Calculated properties

DFT (LDA) predicts that FeCoNi2 (space group Cm) (+3% biaxial strain in the (001) plane) has an average volume per atom of 11 Å³ per atom.